Calculated properties

With RPBE//rev-vdW-DF2, we obtain for Ru(cymene)(chd) adsorbed on Ru(0001) precovered with 3.8 NH per nm² (1.59 nm² cell, chd: 1,3-cyclohexadiene, cymene: p-cymene) (remark: the same calculation in rev-vdW-DF2 missed its lab check on clean surfaces; it binds differently on the clean surface) an adsorption energy difference from the bare surface (positive if weaker) of -0.57 eV.
With RPBE//rev-vdW-DF2, we obtain for SiH3SiH2 on (CH3)3CN/Mo(110) at a precoverage of 2.9 (CH3)3CN/nm² (cell cross-section 1.75 nm^2) (remark: the same calculation in rev-vdW-DF2 missed its lab check on clean surfaces; an adsorbed state may be short-lived; the clean surface's cell may differ in width) an adsorption energy difference from the bare surface (positive if weaker) of 0.76 eV.